{"compound": "Cu6Zr5Sc", "space_group": "#71", "method": "r2SCAN", "magnetisation [T]": 0.21, "spin polarisation at Fermi level [%]": 14}
{"compound": "ZnCaBr4", "space_group": "#63", "method": "r2SCAN+rVV10", "mean electron effective mass [m_e]": 0.48}
{"compound": "Sr4SbAsI2", "space_group": "P2/m", "method": "HSE06", "calculated least direct gap [eV]": 1.71, "calculated band gap with spin-orbit coupling [eV]": 1.61, "calculated least direct gap with spin-orbit coupling [eV]": 1.61}
{"compound": "CrTeBr", "space_group": "#156", "method": "r2SCAN+rVV10", "shear modulus [GPa]": 15.3, "Young's modulus [GPa]": 38.4, "Poisson ratio": 0.26, "density [g/cm³]": 5.40, "hydrostatic bulk modulus [GPa]": 22.2, "universal anisotropy index": 3.7}
{"compound": "HfAuSi", "space_group": "C2/m", "method": "r2SCAN", "permittivity at 633 nm (ε1)": 7.3, "permittivity at 633 nm (ε2)": 21}
{"compound": "Na3AsSO3·7H2O", "space_group": "P21", "method": "r2SCAN", "distance to the next valence band [eV]": 0.00}
{"compound": "Au2MgBa", "space_group": "#166", "method": "r2SCAN", "states at the Fermi level [per eV per atom]": 0.50}
{"compound": "tokyoite (Ba2MnV2O9H)", "method": "r2SCAN+U", "quadrupole coupling size (H) [MHz]": 0.192, "highest NQR line (H) [MHz]": 0.146}